Computed values

Task: estimate the PBE0-D3(BJ)//ωB97X-D3(BJ) result for the AlH(NiPr$_{2}$) + H⁺ + 2e⁻ channel in the electron ionization of gas-phase AlH$_{2}$(NiPr$_{2}$) (remark: not checked against measurements).
Answer: thermochemical threshold energy at 0 K 17.05 eV

Q: What does r²SCAN-D4//ωB97X-D3(BJ) give for the gas-phase ion-pair formation e⁻ + AlMe2(tBu) → AlMe(tBu)⁺ + CH3⁻ + e⁻ (remark: not checked against measurements)?
A: The thermochemical threshold energy at 0 K is 9.47 eV.

Task: estimate the ωB97M-V//ωB97X-D3(BJ) result for H⁻ production by DEA to gas-phase CF$_{3}$CH$_{2}$CH$_{3}$ with CF$_{3}$CH$_{2}$CH$_{2}$ as the neutral fragment (parent molecule: 1,1,1-trifluoropropane) (remark: not checked against measurements).
Answer: thermochemical threshold energy at 0 K 3.59 eV

Q: What does PBE0-D3(BJ)//ωB97X-D3(BJ) give for the gas-phase dissociative ionization e⁻ + Al(iBu)3 → Al(iBu)2⁺ + iBu + 2 e⁻ (remark: not checked against measurements)?
A: The thermochemical threshold energy at 0 K is 8.79 eV.

Task: estimate the CCSD(T)//ωB97X-D3(BJ) result for the gas-phase DI channel e⁻ + IrCl3Br → 2e⁻ + IrCl3⁺ + Br (remark: not checked against measurements; includes a large, rough spin-orbit shift; a ground state's spin is unsure).
Answer: thermochemical threshold energy at 0 K 11.10 eV

Q: What does CCSD(T)//ωB97X-D3(BJ) give for the gas-phase dissociative electron attachment e⁻ + 2-C4F6 → CF3CCCF2 + F⁻ (parent molecule: hexafluoro-2-butyne) (remark: not checked against measurements)?
A: The thermochemical threshold energy at 0 K is 1.66 eV.

Task: estimate the B2GP-PLYP-D3(BJ)//ωB97X-D3(BJ) result for Br⁻ production by DEA to gas-phase ZrCl$_{2}$Br$_{2}$ with ZrCl$_{2}$Br as the neutral fragment (remark: not checked against measurements).
Answer: thermochemical threshold energy at 0 K 1.08 eV

Task: estimate the B2GP-PLYP-D3(BJ)//ωB97X-D3(BJ) result for H⁻ production by DEA to gas-phase Sn(O)H with SnO as the neutral fragment (remark: not checked against measurements).
Answer: thermochemical threshold energy at 0 K -0.15 eV

Task: estimate the r²SCAN-D4//ωB97X-D3(BJ) result for the gas-phase dissociative ionization e⁻ + SiCl3(dmp) → SiCl3⁺ + dmp + 2 e⁻ (dmp: 3-dimethylaminopropyl) (remark: not checked against measurements).
Answer: thermochemical threshold energy at 0 K 11.54 eV

Task: estimate the ωB97M-V//ωB97X-D3(BJ) result for the electron-impact fragmentation of AlCl2(NCO) gas into the cation AlCl(NCO)⁺ and the atomic anion Cl⁻ (remark: not checked against measurements).
Answer: thermochemical threshold energy at 0 K 9.10 eV

Task: estimate the PBE0-D3(BJ)//ωB97X-D3(BJ) result for the gas-phase electron–ZnHF collision process yielding the ZnF⁺ fragment ion, a neutral H atom and 2 free electrons (remark: not checked against measurements).
Answer: thermochemical threshold energy at 0 K 12.82 eV

Q: What does PBE0-D3(BJ)//ωB97X-D3(BJ) give for the gas-phase dissociative electron attachment e⁻ + SnH(OMe)2 → SnH(OMe) + OCH3⁻ (remark: not checked against measurements)?
A: The thermochemical threshold energy at 0 K is 0.30 eV.

Task: estimate the r²SCAN-D4//ωB97X-D3(BJ) result for the gas-phase dissociative ionization e⁻ + Zn(NEtMe)2 → Zn(NEtMe) + NEtMe⁺ (rearranged) + 2 e⁻ (remark: not checked against measurements).
Answer: thermochemical threshold energy at 0 K 8.20 eV

Q: What does ωB97M-V//ωB97X-D3(BJ) give for the CH$_{2}$Cl + F⁺ + 2e⁻ channel in the electron ionization of gas-phase CH$_{2}$FCl?
A: The thermochemical threshold energy at 0 K is 22.12 eV.

Task: estimate the B2GP-PLYP-D3(BJ)//ωB97X-D3(BJ) result for the Al(NH$_{2}$) + F⁺ + 2e⁻ channel in the electron ionization of gas-phase AlF(NH$_{2}$) (remark: not checked against measurements).
Answer: thermochemical threshold energy at 0 K 22.31 eV

Task: estimate the r²SCAN-D4//ωB97X-D3(BJ) result for the gas-phase dissociative electron attachment e⁻ + RhMe(CO)3 → RhMe(CO)2⁻ + CO (remark: not checked against measurements).
Answer: thermochemical threshold energy at 0 K 0.11 eV

Q: What does r²SCAN-D4//ωB97X-D3(BJ) give for the ZrF$_{3}$(NH$_{3}$)⁻ + F dissociation channel of electron attachment to an isolated ZrF$_{4}$(NH$_{3}$) molecule (remark: not checked against measurements)?
A: The thermochemical threshold energy at 0 K is 6.34 eV.

Q: What does B2GP-PLYP-D3(BJ)//ωB97X-D3(BJ) give for the gas-phase dissociative electron attachment e⁻ + InMe(vinyl) → InMe + C2H3⁻ (remark: not checked against measurements)?
A: The thermochemical threshold energy at 0 K is 0.81 eV.

Q: What does r²SCAN-D4//ωB97X-D3(BJ) give for PF$_{3}$⁻ formation via the gas-phase ion-pair process Mo(PF$_{3}$) + e → PF$_{3}$⁻ + Mo⁺ + e (remark: not checked against measurements; a ground state's spin is unsure)?
A: The thermochemical threshold energy at 0 K is 7.83 eV.

Task: estimate the r²SCAN-D4//ωB97X-D3(BJ) result for the gas-phase dissociative ionization e⁻ + Ni(CO)2(NCMe) → Ni(CO)2⁺ + MeCN + 2 e⁻ (NCMe: acetonitrile) (remark: not checked against measurements; the double hybrid and the other functionals disagree).
Answer: thermochemical threshold energy at 0 K 9.55 eV

Q: What does r²SCAN-D4//ωB97X-D3(BJ) give for the gas-phase dissociative ionization e⁻ + MoCpCl → MoCp⁺ + Cl + 2 e⁻ (remark: not checked against measurements)?
A: The thermochemical threshold energy at 0 K is 11.20 eV.

Q: What does PBE0-D3(BJ)//ωB97X-D3(BJ) give for the gas-phase dissociative ionization e⁻ + La(NH2)3 → La(NH2)2 + NH2⁺ + 2 e⁻ (remark: not checked against measurements)?
A: The thermochemical threshold energy at 0 K is 14.98 eV.

Task: estimate the r²SCAN-D4//ωB97X-D3(BJ) result for ion-pair production in the gas phase (e + BClI → BI⁺ + Cl⁻ + e) (remark: not checked against measurements).
Answer: thermochemical threshold energy at 0 K 9.44 eV

Q: What does B2GP-PLYP-D3(BJ)//ωB97X-D3(BJ) give for the gas-phase dissociative electron attachment e⁻ + Hf(NMe2)(OEt) → Hf(NMe2) + OEt⁻ (remark: not checked against measurements)?
A: The thermochemical threshold energy at 0 K is 3.66 eV.

Task: estimate the B2GP-PLYP-D3(BJ)//ωB97X-D3(BJ) result for the reaction Fe(CO)$_{4}$(OH$_{2}$)(g) + e⁻ → Fe(CO)$_{4}$⁻(g) + H$_{2}$O(g) (remark: not checked against measurements; the double hybrid and the other functionals disagree; spin-contaminated).
Answer: thermochemical threshold energy at 0 K -0.54 eV

Q: What does CCSD(T)//ωB97X-D3(BJ) give for the MoO$_{2}$⁻ + Cl dissociation channel of electron attachment to an isolated MoO$_{2}$Cl molecule (remark: not checked against measurements; some of this molecule's thresholds have a large triples correction)?
A: The thermochemical threshold energy at 0 K is 2.53 eV.

Task: estimate the CCSD(T)//ωB97X-D3(BJ) result for the gas-phase dissociative ionization e⁻ + MePO3H2 → CH3P(O)OH + OH⁺ + 2 e⁻ (parent molecule: methylphosphonic acid) (remark: not checked against measurements).
Answer: thermochemical threshold energy at 0 K 18.08 eV

Task: estimate the PBE0-D3(BJ)//ωB97X-D3(BJ) result for the gas-phase dissociative electron attachment e⁻ + MoCl5(NHtBu) → MoCl5 + NHtBu⁻ (remark: not checked against measurements; the neutral has a lower form).
Answer: thermochemical threshold energy at 0 K 0.75 eV

Q: What does ωB97M-V//ωB97X-D3(BJ) give for the gas-phase ion-pair process e⁻ + BF(NH$_{2}$) → BF⁺ + NH$_{2}$⁻ + e⁻ (remark: not checked against measurements)?
A: The thermochemical threshold energy at 0 K is 13.68 eV.

Q: What does PBE0-D3(BJ)//ωB97X-D3(BJ) give for ion-pair production in the gas phase (e + CClBr$_{3}$ → CBr$_{3}$⁺ + Cl⁻ + e) (remark: not checked against measurements)?
A: The thermochemical threshold energy at 0 K is 7.11 eV.

Task: estimate the PBE0-D3(BJ)//ωB97X-D3(BJ) result for the reaction ScI$_{2}$(OH)(g) + e⁻ → ScI$_{2}$⁻(g) + OH(g) (remark: not checked against measurements).
Answer: thermochemical threshold energy at 0 K 3.70 eV

Task: estimate the B2GP-PLYP-D3(BJ)//ωB97X-D3(BJ) result for the gas-phase dissociative electron attachment e⁻ + Cu(OH)(dmap) → Cu(dmap)⁻ + OH (dmap: 1-dimethylamino-2-propoxo) (remark: not checked against measurements).
Answer: thermochemical threshold energy at 0 K 2.39 eV